DFT results

crystal  system  theory  remark  change in adsorption energy from the clean surface (positive if weaker) [eV]
Ru(tmm)(CO)3 adsorbed on Ru(0001) precovered with 10.1 O per nm²  1.59 nm² cell, tmm: trimethylenemethane  r²SCAN+rVV10//rev-vdW-DF2  the same calculation in rev-vdW-DF2 missed its lab check on clean surfaces; an adsorbed state may be short-lived  1.96
H adatom on Mo(110) already carrying 24.0 B atoms/nm²  lateral cell area: 1.75 nm²  rev-vdW-DF2  this method missed its lab check on clean surfaces; the search may have missed a lower arrangement of the layer; the clean surface's cell may differ in width  -0.05